First-principles data

SevenNet-l3i5 (machine-learned potential) run on CdPt2Al (space group P4/mmm), on the lattice of MgPt2Al finished: C44 = 43.17 GPa, ν_VRH = 0.423, longitudinal acoustic velocity (polycrystalline average) = 4.201 km s⁻¹, S-wave velocity of the polycrystalline material = 1.534 km s⁻¹, Debye characteristic temperature from elastic data = 209.0 K
BEEF-vdW run on MnFe2Pt2Co5 (space group P4/mmm) (remark: doubtful: it includes the strain energy of another functional's geometry) finished: E_form = -0.03 eV atom⁻¹